Sr4Ag6AlGaSn8 (I-42m); PET-OMat-S (machine-learned potential); highest phonon frequency at q = 0 for the cell used in the calculation: 225.0 cm-1
Li₃Ce₂C₄O₁₂F (P6₃/mmc); SevenNet-0 (machine-learned potential); highest phonon frequency at q = 0 for the cell used in the calculation: 1447 cm-1
PbCdSn2TeSe3 (Pmmm); PET-OMat-S (machine-learned potential); highest phonon frequency at q = 0 for the cell used in the calculation: 130.9 cm-1; enthalpy of mixing ΔH_mix from the Pmmm end members PbCdSn₂Se₄ and PbCdSn₂Te₄: 10.17 meV/atom
Sn₄Cd₂Te₃S₃ (Amm2); PET-OMat-S (machine-learned potential); highest phonon frequency at q = 0 for the cell used in the calculation: 210.4 cm-1
Cs2ThI2Br4 (I4/mmm); PET-OMat-S (machine-learned potential); highest phonon frequency at q = 0 for the cell used in the calculation: 181.9 cm-1
Mo₃W₃Al₈ (Amm2); PET-MAD-S 1.6 (machine-learned potential); highest phonon frequency at q = 0 for the cell used in the calculation: 349.8 cm-1
Ca₂Bi₂SbPO₈ (Cm); SevenNet-l3i5 (machine-learned potential); highest phonon frequency at q = 0 for the cell used in the calculation: 945.5 cm-1
Ba₃PbMg₂F₁₂ (Amm2); SevenNet-0 (machine-learned potential); highest phonon frequency at q = 0 for the cell used in the calculation: 491.7 cm-1; enthalpy of mixing ΔH_mix from the I4/mmm end members Ba₂MgF₆ and Pb₂MgF₆: -16.11 meV/atom
Ba₂BiSb₃O₈ (Cm); MACE-MPA-0+D3(BJ) (machine-learned potential); highest phonon frequency at q = 0 for the cell used in the calculation: 696.1 cm-1; enthalpy of mixing ΔH_mix from the C2/m end members BaBi₂O₄ and BaSb₂O₄: -2.995 meV/atom
Fr₉BiSb₂ (Immm); PBEsol; highest phonon frequency at q = 0 for the cell used in the calculation: 64.17 cm-1; enthalpy of mixing ΔH_mix from the Fm-3m end members Fr₃Bi and Fr₃Sb: 0.257 meV/atom
Ti₃Ni₄Ge₂Sn₂ (Immm); SevenNet-l3i5 (machine-learned potential); highest phonon frequency at q = 0 for the cell used in the calculation: 338.8 cm-1
NbPtCu₂Ni₂ (Imm2); SevenNet-0 (machine-learned potential); highest phonon frequency at q = 0 for the cell used in the calculation: 361.0 cm-1; enthalpy of mixing ΔH_mix from the F-43m end members NbPtCu₄ and NbPtNi₄: -29.27 meV/atom
LaGd₂Al₃F₁₈ (Immm); PBEsol; highest phonon frequency at q = 0 for the cell used in the calculation: 656.3 cm-1; maximum atom-resolved spin moment: 6.860 Bohr magnetons; enthalpy of mixing ΔH_mix from the Fm-3m end members LaAlF₆ and GdAlF₆: 2.725 meV/atom
MgHgGePbP4 (I-4); LDA; highest phonon frequency at q = 0 for the cell used in the calculation: 370.3 cm-1
BiSbTe2O7 (C2); PBEsol; highest phonon frequency at q = 0 for the cell used in the calculation: 687.2 cm-1
Hf₂Ag₇Au (Amm2); PET-MAD-S 1.6 (machine-learned potential); highest phonon frequency at q = 0 for the cell used in the calculation: 168.7 cm-1; enthalpy of mixing ΔH_mix from the I4/mmm end members HfAu₄ and HfAg₄: 14.33 meV/atom
AlIn3As4 (P-43m); PET-MAD-S 1.6 (machine-learned potential); highest phonon frequency at q = 0 for the cell used in the calculation: 325.6 cm-1
Na₄C₄PN₃ (Fmm2); PET-OMat-S (machine-learned potential); highest phonon frequency at q = 0 for the cell used in the calculation: 2102 cm-1
K3RbCu2Au2Cl4Br8 (P-4m2); MACE-MPA-0+D3(BJ) (machine-learned potential); highest phonon frequency at q = 0 for the cell used in the calculation: 361.2 cm-1
LaBiO₂Te (P2₁/m); PBEsol; highest phonon frequency at q = 0 for the cell used in the calculation: 436.6 cm-1
Au3SnBiSb (Cmcm); PET-OMAD-S (machine-learned potential); highest phonon frequency at q = 0 for the cell used in the calculation: 123.9 cm-1
Cs₂TaBrCl₃I₂ (Fmm2); MACE-MPA-0 (machine-learned potential); highest phonon frequency at q = 0 for the cell used in the calculation: 281.6 cm-1; enthalpy of mixing ΔH_mix from the I4/mmm end members Cs₂TaCl₄I₂ and Cs₂TaBr₄I₂: -2.643 meV/atom
Rb₂TiBr₄Cl₂ (I4/mmm); PET-OMat-S+D3(BJ) (machine-learned potential); highest phonon frequency at q = 0 for the cell used in the calculation: 334.6 cm-1; enthalpy of mixing ΔH_mix from the Fm-3m end members Rb₂TiBr₆ and Rb₂TiCl₆: 2.226 meV/atom
CsKNaUCl₆ (F-43m); PET-OMat-S+D3(BJ) (machine-learned potential); highest phonon frequency at q = 0 for the cell used in the calculation: 289.9 cm-1